First-principles data

ordered In₀.₈₇₅Al₀.₁₂₅Sb in F4̄3m, mobile holes (h⁺) by HSE06 with spin–orbit coupling -> Seebeck coefficient at 300 K (doping 1e+18 per cm³) 409 μV/K, Seebeck coefficient at 300 K (doping 1e+19 per cm³) 218 μV/K, Seebeck coefficient at 300 K (doping 1e+20 per cm³) 74 μV/K
HoMgIn in P6̄2m, electron carriers by DFT-HSE06 -> Seebeck coefficient at 300 K (doping 1e+18 per cm³) -12 μV/K, Seebeck coefficient at 300 K (doping 1e+19 per cm³) -12 μV/K, Seebeck coefficient at 300 K (doping 1e+20 per cm³) -11 μV/K, Seebeck coefficient at 300 K (doping 1e+21 per cm³) -11 μV/K
Sr₃Al₂O₆ in I4/mmm, mobile holes (h⁺) by HSE06 with spin–orbit coupling -> Seebeck coefficient at 300 K (doping 1e+18 per cm³) 550 μV/K, Seebeck coefficient at 300 K (doping 1e+19 per cm³) 352 μV/K, Seebeck coefficient at 300 K (doping 1e+20 per cm³) 161 μV/K, Seebeck coefficient at 300 K (doping 1e+21 per cm³) 47 μV/K
MgZn3F8 in Cm, electrons by HSE06 with spin–orbit coupling -> Seebeck coefficient at 300 K (doping 1e+18 per cm³) -410 μV/K, Seebeck coefficient at 300 K (doping 1e+19 per cm³) -219 μV/K, Seebeck coefficient at 300 K (doping 1e+20 per cm³) -71 μV/K
Sr₂AgCuSe₂F₂ in P4̄m2, electron carriers by r2SCAN with spin–orbit coupling -> Seebeck coefficient at 300 K (doping 1e+18 per cm³) -340 μV/K, Seebeck coefficient at 300 K (doping 1e+19 per cm³) -158 μV/K, Seebeck coefficient at 300 K (doping 1e+20 per cm³) -45 μV/K
Na₁₄Cd₂O₉ in P3̄, mobile holes (h⁺) by HSE06 with spin–orbit coupling (remark: The holes are so heavy that they may hop rather than move in bands, which the calculation assumes) -> Seebeck coefficient at 300 K (doping 1e+18 per cm³) 826 μV/K, Seebeck coefficient at 300 K (doping 1e+19 per cm³) 627 μV/K, Seebeck coefficient at 300 K (doping 1e+20 per cm³) 429 μV/K, Seebeck coefficient at 300 K (doping 1e+21 per cm³) 234 μV/K
Sr₂MgMoO₆ in I4/m, mobile holes (h⁺) by HSE06 with spin–orbit coupling -> Seebeck coefficient at 300 K (doping 1e+18 per cm³) 735 μV/K, Seebeck coefficient at 300 K (doping 1e+19 per cm³) 537 μV/K, Seebeck coefficient at 300 K (doping 1e+20 per cm³) 339 μV/K, Seebeck coefficient at 300 K (doping 1e+21 per cm³) 146 μV/K
Ag₄(SO₄)Te in P2₁3, electron carriers by r2SCAN with spin–orbit coupling -> Seebeck coefficient at 300 K (doping 1e+18 per cm³) -356 μV/K, Seebeck coefficient at 300 K (doping 1e+19 per cm³) -171 μV/K, Seebeck coefficient at 300 K (doping 1e+20 per cm³) -50 μV/K
W₂MoS₆ in P3m1, electron carriers by r2SCAN with spin–orbit coupling (remark: The undoped crystal's own electrons and holes change the coefficient by 10 μV/K or more up to 10¹⁸ per cm³ at 900 K, and the second set's often at heavier doping and lower temperature too. Those values hang on the gap, and on giving electrons and holes the same relaxation time. r2SCAN usually makes a gap too narrow. HSE06 gives these bands a gap of 1.35 eV) -> Seebeck coefficient at 300 K (doping 1e+18 per cm³) -515 μV/K, Seebeck coefficient at 300 K (doping 1e+19 per cm³) -318 μV/K, Seebeck coefficient at 300 K (doping 1e+20 per cm³) -135 μV/K, Seebeck coefficient at 300 K (doping 1e+21 per cm³) -62 μV/K
Pb₃Ga₃Ge₂SbO₁₄ in P321, mobile holes (h⁺) by r2SCAN with spin–orbit coupling -> Seebeck coefficient at 300 K (doping 1e+18 per cm³) 615 μV/K, Seebeck coefficient at 300 K (doping 1e+19 per cm³) 417 μV/K, Seebeck coefficient at 300 K (doping 1e+20 per cm³) 225 μV/K, Seebeck coefficient at 300 K (doping 1e+21 per cm³) 65 μV/K
SrCaMo₂O₈ in I4̄m2, electron carriers by HSE06 with spin–orbit coupling -> Seebeck coefficient at 300 K (doping 1e+18 per cm³) -515 μV/K, Seebeck coefficient at 300 K (doping 1e+19 per cm³) -319 μV/K, Seebeck coefficient at 300 K (doping 1e+20 per cm³) -140 μV/K, Seebeck coefficient at 300 K (doping 1e+21 per cm³) -38 μV/K
three-layer Aurivillius La₂Bi₂Ti₃O₁₂, mobile holes (h⁺) by HSE06 with spin–orbit coupling -> Seebeck coefficient at 300 K (doping 1e+18 per cm³) 651 μV/K, Seebeck coefficient at 300 K (doping 1e+19 per cm³) 453 μV/K, Seebeck coefficient at 300 K (doping 1e+20 per cm³) 263 μV/K, Seebeck coefficient at 300 K (doping 1e+21 per cm³) 126 μV/K
KHSeO3 in P-1, electrons by HSE06 with spin–orbit coupling -> Seebeck coefficient at 300 K (doping 1e+18 per cm³) -608 μV/K, Seebeck coefficient at 300 K (doping 1e+19 per cm³) -411 μV/K, Seebeck coefficient at 300 K (doping 1e+20 per cm³) -219 μV/K, Seebeck coefficient at 300 K (doping 1e+21 per cm³) -71 μV/K
cubic spinel ZnIn₂O₄, mobile holes (h⁺) by HSE06 with spin–orbit coupling -> Seebeck coefficient at 300 K (doping 1e+18 per cm³) 860 μV/K, Seebeck coefficient at 300 K (doping 1e+19 per cm³) 662 μV/K, Seebeck coefficient at 300 K (doping 1e+20 per cm³) 463 μV/K, Seebeck coefficient at 300 K (doping 1e+21 per cm³) 263 μV/K
Na₂Te₂O₇ in Imma, electron carriers by r2SCAN with spin–orbit coupling -> Seebeck coefficient at 300 K (doping 1e+18 per cm³) -390 μV/K, Seebeck coefficient at 300 K (doping 1e+19 per cm³) -201 μV/K, Seebeck coefficient at 300 K (doping 1e+20 per cm³) -63 μV/K
ZnScRhO₄ in Imma, electron carriers by HSE06 with spin–orbit coupling -> Seebeck coefficient at 300 K (doping 1e+18 per cm³) -423 μV/K, Seebeck coefficient at 300 K (doping 1e+19 per cm³) -231 μV/K, Seebeck coefficient at 300 K (doping 1e+20 per cm³) -79 μV/K, Seebeck coefficient at 300 K (doping 1e+21 per cm³) -50 μV/K